crystal, symmetry, system, functional, remark, result
gas-phase reaction CH2CHOH → C2H2 + H2O, -, -, CCSD(T)//PBE0-D3(BJ), the same calculation in ωB97M-V missed its lab check on main-group barriers, activation enthalpy at 298 K (one step) 328.9 kJ/mol
H_O in a-InZnO (In:Zn = 1:2), -, "defect charge +1, H bridging two Zn at 1.67 and 1.70 Å, H to nearest O 2.61 Å", r2SCAN, a learned potential made the glass; this method's wavenumbers just missed their lab check, highest H vibrational frequency in the harmonic approximation 1560 cm^-1; net charge on H by Bader partitioning -0.46 e
overlayer of CH3O on Si-terminated HfSi(210) (b < c < a setting), -, slab area 1.07 × 10⁻¹⁴ cm² per cell, r2SCAN+rVV10//rev-vdW-DF2, not checked against measurements, "integral formation energy per adsorbate at 0.9 nm⁻² coverage, vs. CH4(g), H2O(g) and H2(g) -0.28 eV; integral formation energy per adsorbate at 1.9 nm⁻² coverage, vs. CH4(g), H2O(g) and H2(g) -0.29 eV; integral formation energy per adsorbate at 3.7 nm⁻² coverage, vs. CH4(g), H2O(g) and H2(g) -0.25 eV; integral formation energy per adsorbate at 5.6 nm⁻² coverage, vs. CH4(g), H2O(g) and H2(g) -0.08 eV; integral formation energy per adsorbate at 7.5 nm⁻² coverage, vs. CH4(g), H2O(g) and H2(g) 0.02 eV"
amorphous indium gallium zinc oxide with an atomic ratio of In:Ga:Zn = 5:1:6, -, "O atom (neighbours Zn at 1.94 Å (which has 4 O), Zn at 2.07 Å (5 O), Zn at 2.15 Å (5 O), In at 2.19 Å (5 O); 2.54 Å from the defect) at interstitial H (charge 0; as H on metal; nearest metals Zn at 1.8 Å, Zn at 1.8 Å, Zn at 1.8 Å, In at 2.9 Å and Zn at 3.3 Å)", LAK on r2SCAN geometries, a learned potential made the glass; the structure isn't a minimum in HSE06; this form is never the stable one in HSE06, atomic s spin population ρs in the PAW sphere 0.004 electrons; spin-up minus spin-down p occupancy of the atom's PAW sphere 0.118 electrons
amorphous InGaZnO4 (cooled at 270 K/ps), -, "O atom (bonded to 1 In, 2 Ga and 1 Zn at 1.88 to 2.08 Å), defect-free, quenched sample 4", HSE06 on r2SCAN geometries, such values missed their lab check; a learned potential made the glass, ¹⁷O QCC (C_Q) 2.09 MHz
[Ru(C6H5O7)(H2O)3](aq), -, "octahedral, doublet, ligand bound by 1 alcohol O and 2 carboxyl O, protonated at carboxyl O; ligand, in any protonation state: citrate", B3LYP-D4/C-PCM with no outer waters, -, bond length r(O-H) at the H bearing the most positive charge 0.972 Å; zero-point energy 511.7 kJ/mol; Ru coordination number 6
gaseous Mo(C2H4)(CO)4, -, name: tetracarbonyl(ethylene)molybdenum, PBE0-D3(BJ)//ωB97X-D3(BJ), not checked against measurements, vertical ionization potential 7.99 eV; adiabatic ionisation potential (AIP) 7.79 eV; vertical electron affinity 1.14 eV; EA_ad 1.64 eV; vertical detachment energy (VDE) of the anion 2.10 eV
otherwise hydrogen-covered 4H-SiC(000-1), -, "reaction SiCl4(g) → SiCl3* + Cl* (dissociative adsorption) at two neighbouring top atoms (bare C and bare C), slab model with a 0.98 nm² lateral cell", RPBE//r2SCAN+rVV10, r2SCAN+rVV10 missed its lab check on barriers; a spin crossing wasn't calculated, ΔE‡ (from the adsorbed state) 1.29 eV; transition-state energy relative to the separated reactants 1.52 eV; energy barrier of the reverse step 2.74 eV; overall kinetic barrier (largest cumulative energy climb between any state and a later one) 1.52 eV
"polar orthorhombic (Pca21) Hf0.5Zr0.5O2 with La on 6.25% of the cation sites, Y on 6.25% of the cation sites and compensating vacancies on 3.12% of the O sites", -, "stress-free, one quasi-random Hf14Zr14La2Y2O62 cell", r2SCAN+rVV10, -, Bader charge of La (average) 2.15 e; Bader charge of Hf (average) 2.72 e; Bader charge of Zr (average) 2.68 e; Bader charge of Y (average) 2.24 e; Bader charge of O (average) -1.36 e
"hydroxylated (0001) surface of α-quartz SiO2 (geminal silanols, 9.7 OH/nm²)", -, "ordered monolayer of the aminosilane C14H16F17NSi (O-H* + R-SiMe2(NMe2) → O-SiMe2R* + HNMe2, R = 1H,1H,2H,2H-perfluorodecyl), 1.95 molecules/nm², 2 per cell", BEEF-vdW on rev-vdW-DF2 geometries, this kind of calculation missed its lab check; such changes were mostly too negative, "work function shift ΔΦ on coating (vacuum-level step, excluding band bending) -0.21 eV"
clean RuAl(110) surface after uptake of 4.0 O atoms/nm², -, "removal of one surface atom as AlO(g), periodic surface cell, 1.00 nm² in area", r2SCAN+rVV10, "not checked against measurements; an upper bound; r2SCAN+rVV10's magnetism here may be an artefact; this coverage is unstable against its neighbours, or a lower structure was missed", "minimum removal energy over the sites sampled, any ligands coming from the surface 7.42 eV"
free-standing h-BN monolayer with one B vacancy and one F atom on its surface, -, position: landing site, RPBE-D3(0) on r2SCAN+rVV10 geometries, -, size of the largest atomic moment that opposes the main one (in its PAW sphere) 0.54 μB; size of the largest atomic moment (in its PAW sphere) 0.54 μB
migration of atomic nitrogen out toward the stepped (321) face of molybdenum, -, "N areal density 1.8 nm⁻², from the energetically preferred site 2.15–4.3 Å below the surface to that in the top 2.15 Å", BEEF-vdW on rescaled rev-vdW-DF2 geometries, -, overall ΔE‡ (no ZPE correction) 0.86 eV
monoclinic hafnium(IV) oxide, -, "O interstitial, total magnetic moment 1 μB for q = +1 and 0 μB for q = 0", r2SCAN, from an extrapolated curve; such values missed their lab check, "E(q = +1, Req of q = 0) − E(q = +1, Req of q = +1) 1.00 eV"
Al8Mo3, C2/m, -, r2SCAN, "it has a gap in HSE06, so may be no metal", a-axis length 9.175 Å; b-axis length 3.6323 Å; cell parameter along the c axis 10.0286 Å
reaction MoHF(g) → MoH(g) + F(g), -, -, B2GP-PLYP-D3(BJ)//ωB97X-D3(BJ), not checked against measurements, bond dissociation energy (BDE) at 0 K 5.04 eV
"Mg and Zr co-doped wurtzite AlN (8.33% and 8.33% of cation sites, respectively)", -, "(0001) film, +2% epitaxial strain, one Al40Mg4Zr4N48 SQS supercell", r2SCAN, not checked against measurements, "static dielectric constant perpendicular to c at fixed strain 8.97; εzz (static, z ∥ c) at constant strain 11.92"
bare Cu(111) slab, -, "reaction C2H5S* + H2 → EtSH + H* at a full inhibitor layer of ethanethiol (bound by EtSH → C2H5S* + ½ H2; 6.1 per nm²), 1.48 nm² of surface per supercell", r2SCAN+rVV10, this method missed its lab check on layers' densities and losses; a higher saddle may lie on the way, barrier height measured from the adsorbed state 1.01 eV; transition-state energy relative to the separated reactants 0.98 eV
amorphous Ga2O3, -, "Ga atom (bonded to 4 O; 3.88 Å from the defect) at interstitial H (charge -1; as H on metal; nearest metals Ga at 1.6 Å, Ga at 2.0 Å, Ga at 2.7 Å, Ga at 2.8 Å and Ga at 3.2 Å)", HSE06 on r2SCAN geometries, such values missed their lab check; a learned potential made the glass; usually not the lowest form at this charge, gallium-71 quadrupolar coupling C_Q 17.1 MHz
aqueous-phase conversion of [Bi(H2O)8]³⁺ to [Bi(CH3N5)(OH)(H2O)5]²⁺ by uptake of CH2N5⁻ and loss of 2 H2O, -, "ligand, in any protonation state: 5-aminotetrazolate", PBE0-D3(BJ)/SMD//B3LYP-D4 with no outer waters, the same calculation in ωB97M-V/SMD missed its lab check; the method's mean absolute error on like measurements is 8.8 log units, log stability constant (log₁₀ K) at 25 °C 11.6
the aqueous cleavage of the Si-N bond of SiF3-N(SiH3)2 (a cluster model of silicon nitride) by HF with H3O⁺, -, "3 further explicit waters, etchant at 1 mol/L, its parts already together, associative path", PBE0-D3(BJ)/SMD//B3LYP-D4, this method missed its lab check, free energy of the product complex with respect to the isolated reactants at 25 °C -30.3 kJ/mol
bare TiN(100), -, "MoO2Cl2 adsorbed on a full inhibitor layer of 3-hexyne (bound by hexyne → C6H9* + ½ H2; 2.8 per nm²), 1.78 nm² cell", r2SCAN+rVV10, not checked against measurements; its electronic state is in doubt, "adsorption energy for molecular (undissociated) adsorption, negative if favourable -3.56 eV"
the aqueous cleavage of the Si-O bond of Si(C3H7)(OH)2-OSiH3 (a cluster model of a low-k film or a silane's monolayer) by OH⁻, -, "3 further explicit waters, etchant at 1 mol/L, associative path", ωB97M-V/C-PCM//B3LYP-D4, this method missed its lab check, free energy of the pre-reaction complex with respect to the isolated reactants at 25 °C -9.8 kJ/mol; ΔG of TS1 for Si-O bond formation at 25 °C with respect to the separate reactants 43.3 kJ/mol; free energy of the adduct intermediate relative to the isolated reactants at 25 °C 26.8 kJ/mol; ΔG‡(TS2) with respect to the separated reactants for Si–O bond scission at 25 °C 36.4 kJ/mol; free energy of the product complex with respect to the isolated reactants at 25 °C -15.4 kJ/mol
aqueous [TeOF(OH)4]⁻ ion, -, "octahedral, S = 0", B3LYP-D4/C-PCM with no outer waters, -, bond length r(O-H) at the H bearing the most positive charge 0.974 Å; zero-point energy 152.3 kJ/mol; Te coordination number 6